PBEsol on HSE06 geometries gives the Nb–Y complex (Nb_Hf–Y_Hf) in m-HfO2 (charge +1, spin 1/2, about C1 symmetry, nucleus: Hf with 7 O at 2.03 to 2.29 Å, 2.14 Å from the atom with the most spin) an atomic spin population (Voronoi partitioning) of -0.010 electrons.

PBEsol on HSE06 geometries gives Si on Hf's site next to a vacancy of Hf in HfSiO4 in I41/amd (charge 0, spin 1, about C1 symmetry, nucleus: Hf with 8 O at 1.99 to 2.37 Å, 2.37 Å from the atom with the most spin) an atomic spin population (Voronoi partitioning) of -0.009 electrons.

DD-PBE0 on HSE06 geometries gives Nb on Zr's site next to interstitial H in monoclinic ZrO2 in P21/c (charge -1, spin 1/2, about C1 symmetry, nucleus: Zr with 7 O at 2.07 to 2.27 Å, 3.53 Å from the atom with the most spin) an atomic spin population (Voronoi partitioning) of 0.004 electrons.

r2SCAN on HSE06 geometries gives Ag on a lattice site (Ag_C) in cubic diamond (C) (charge -2, spin 1/2, about Cs symmetry, nucleus: C with 4 C at 1.49 to 1.56 Å, 1.49 Å from the atom with the most spin, mean of 3 alike) an atomic spin population (Voronoi partitioning) of -0.005 electrons.

PBEsol on HSE06 geometries predicts that a Ga-on-P substitution (Ga_P) in InP (charge +3, spin 1/2, about Cs symmetry, nucleus: P with 4 In at 2.56 to 2.59 Å, 3.21 Å from the atom with the most spin, mean of 2 alike) (remark: this charge is never the stable one) has an atomic spin population (Voronoi partitioning) of 0.078 electrons.

HSE06 hybrid DFT predicts that Fe on Ga's site next to interstitial H in β-Ga2O3 in C2/m (charge 0, spin 2, on the Ga site with 6 O at a mean 2.00 Å, about C1 symmetry, nucleus: Fe with 6 O at 1.99 to 2.30 Å, part of the defect and with the most spin) has an atomic spin population (Voronoi partitioning) of 3.705 electrons, a PAW-sphere s spin population of the atom of 0.018 electrons, an atomic p spin population ρp (PAW sphere) of 0.017 electrons and an atomic d spin population ρd (PAW sphere) of 3.636 electrons.

r2SCAN on HSE06 geometries predicts that W on In's site next to interstitial F in InGaZnO4 in P2/m (Ga and Zn ordered in rows, charge +1, spin 1/2, on the In site with 6 O at a mean 2.19 Å, about Cs symmetry, nucleus: F with 2 In at 2.19 Å, 3 O at 2.21 to 2.46 Å and 1 Ga at 2.33 Å, part of the defect, 3.52 Å from the atom with the most spin) (remark: sensitive to the k-mesh) has an atomic spin population (Voronoi partitioning) of -0.002 electrons.

PBEsol on HSE06 geometries gives a Mn-on-La substitution (Mn_La) in A-type La2O3 (charge -1, spin 5/2, about C3v symmetry, nucleus: Mn with 4 O at 2.08 to 2.15 Å, part of the defect and with the most spin) an atomic spin population (Voronoi partitioning) of 4.481 electrons.

HSE06 hybrid DFT gives a Ni-on-Si substitution (Ni_Si) in zincblende Si0.5Ge0.5 in #216 (an ordered alloy, charge -1, spin 1/2, about Cs symmetry, nucleus: Si with 4 Ge at 2.40 to 2.43 Å, 3.71 Å from the atom with the most spin, mean of 2 alike) (remark: not the lowest state that a search found; not HSE06's ground state) an atomic spin population (Voronoi partitioning) of 0.005 electrons, a PAW-sphere s spin population of the atom of 0.002 electrons and an atomic p spin population ρp (PAW sphere) of 0.002 electrons.

PBEsol on HSE06 geometries predicts that Mn on a lattice site (Mn_Ge) in Ge (at the measured lattice, charge -2, spin 5/2, about Td symmetry, nucleus: Mn with 4 Ge at 2.45 to 2.46 Å, part of the defect and with the most spin) has an atomic spin population (Voronoi partitioning) of 4.140 electrons.

PBEsol on HSE06 geometries predicts that the Cd–Si complex (Cd_Ga–Si_Ga) in GaN (charge +1, spin 1/2, about C1 symmetry, nucleus: Cd with 4 N at 2.13 to 2.27 Å, part of the defect, 2.27 Å from the atom with the most spin) has an atomic spin population (Voronoi partitioning) of 0.036 electrons.

r2SCAN on HSE06 geometries predicts that Si on Ga's site next to a vacancy of P in zinc-blende GaP in F-43m (charge +1, spin 1/2, about Cs symmetry, nucleus: P with 1 Si at 2.29 Å and 3 Ga at 2.39 Å, 2.29 Å from the atom with the most spin) (remark: this charge is never the stable one) has an atomic spin population (Voronoi partitioning) of 0.037 electrons.

HSE06 hybrid DFT predicts that Hf on Al's site next to a vacancy of Al in wurtzite AlN in P63mc (charge 0, spin 1, about Cs symmetry, nucleus: Al with 4 N at 1.87 to 1.89 Å, 1.87 Å from the atom with the most spin, mean of 2 alike, the lower in isotropic coupling's size of 2 such) has an atomic spin population (Voronoi partitioning) of 0.001 electrons, a PAW-sphere s spin population of the atom of -0.003 electrons, an atomic p spin population ρp (PAW sphere) of -0.005 electrons and an atomic d spin population ρd (PAW sphere) of 0.004 electrons.

HSE06 hybrid DFT predicts that the N–Si complex (N_C–Si_C) in 4H-SiC in #186 (4H polytype, charge 0, spin 1/2, on the hexagonal site of C and the quasi-cubic site of C, about Cs symmetry, nucleus: Si with 2 C at 1.87 Å, 1 N at 1.91 Å and 1 Si at 2.17 Å, with the most spin) (remark: this charge is never the stable one) has an atomic spin population (Voronoi partitioning) of 0.177 electrons, a PAW-sphere s spin population of the atom of 0.013 electrons, an atomic p spin population ρp (PAW sphere) of 0.042 electrons and an atomic d spin population ρd (PAW sphere) of 0.019 electrons.

r2SCAN on HSE06 geometries gives Zn on Si's site next to interstitial Cr in diamond cubic Si in Fd-3m (charge -1, spin 5/2, about C3v symmetry, nucleus: Si with 3 Si at 2.34 to 2.38 Å, 1 Zn at 2.45 Å and 1 Cr at 2.68 Å, 2.68 Å from the atom with the most spin, mean of 3 alike) an atomic spin population (Voronoi partitioning) of 0.059 electrons.

r2SCAN on HSE06 geometries gives Cr on In's site in bixbyite In2O3 in Ia-3 (charge +2, spin 1/2, on the In site with 6 O at a mean 2.19 Å, about C2 symmetry, nucleus: O with 1 Cr at 1.82 Å and 3 In at 2.32 to 2.36 Å, 1.82 Å from the atom with the most spin, mean of 2 alike) an atomic spin population (Voronoi partitioning) of 0.026 electrons.

DD-PBE0 on HSE06 geometries predicts that N on As's site next to interstitial H in zinc-blende GaAs in F-43m (charge 0, spin 1/2, about C3v symmetry, nucleus: Ga with 4 As at 2.44 to 2.45 Å, 3.9 Å from the atom with the most spin, mean of 3 alike) has an atomic spin population (Voronoi partitioning) of 0.026 electrons.

PBEsol on HSE06 geometries gives the N–W complex (N_O–W_Hf) in ordered Hf0.5Zr0.5O2 in #7 (polar orthorhombic phase, Hf and Zr in alternate (001) planes, charge 0, spin 1/2, on the O site with 2 Hf and 1 Zr at a mean 2.11 Å, about C1 symmetry, nucleus: Hf with 7 O at 2.02 to 2.31 Å, 3.77 Å from the atom with the most spin) an atomic spin population (Voronoi partitioning) of 0.005 electrons.

DD-PBE0 on HSE06 geometries predicts that F on O's site next to Ti on Mg's site in MgO in Fm-3m (charge +1, spin 1, about C4v symmetry, nucleus: Ti with 5 O at 2.13 to 2.16 Å and 1 F at 2.24 Å, part of the defect and with the most spin) has an atomic spin population (Voronoi partitioning) of 1.696 electrons.

r2SCAN on HSE06 geometries predicts that Al on Si's site next to Y on Zr's site in ZrSiO4 in I41/amd (charge -1, spin 1/2, about Cs symmetry, nucleus: Y with 8 O at 2.18 to 2.41 Å, part of the defect, 2.3 Å from the atom with the most spin) has an atomic spin population (Voronoi partitioning) of -0.005 electrons.

DD-PBE0 on HSE06 geometries predicts that Cd on Ge's site in rutile GeO2 in P42/mnm (charge -1, spin 1/2, about D2h symmetry, nucleus: Ge with 6 O at 1.87 to 1.91 Å, 5.76 Å from the atom with the most spin, mean of 2 alike) has an atomic spin population (Voronoi partitioning) of 0.000 electrons.

HSE06 hybrid DFT gives the Mg–Mg complex (Mg_Si–Mg_Si) in alpha-quartz SiO2 (charge -1, spin 1/2, about C1 symmetry, nucleus: Si with 4 O at 1.60 to 1.70 Å, 2.63 Å from the atom with the most spin) an atomic spin population (Voronoi partitioning) of 0.003 electrons, a PAW-sphere s spin population of the atom of -0.001 electrons, an atomic p spin population ρp (PAW sphere) of -0.002 electrons and an atomic d spin population ρd (PAW sphere) of 0.002 electrons.

r2SCAN on HSE06 geometries gives the Ga–Zr complex (Ga_Al–Zr_Al) in alpha-Al2O3 (charge 0, spin 1/2, about C1 symmetry, nucleus: Zr with 6 O at 2.00 to 2.19 Å, part of the defect and with the most spin) (remark: this charge is never the stable one) an atomic spin population (Voronoi partitioning) of 0.697 electrons.

DD-PBE0 on HSE06 geometries gives the Sb–Zn complex (Sb_Sn–Zn_Sn) in rutile SnO2 in #136 (charge 0, spin 1/2, about Cs symmetry, nucleus: Sn with 6 O at 2.01 to 2.08 Å, 4.69 Å from the atom with the most spin) an atomic spin population (Voronoi partitioning) of 0.000 electrons.